r2SCAN meta-GGA run on BaRuIrB2 (I-4m2, No. 119) finished: surface energy of the lowest termination of the easiest face = 0.49 J/m², work function of the lowest termination of the easiest face = 2.88 eV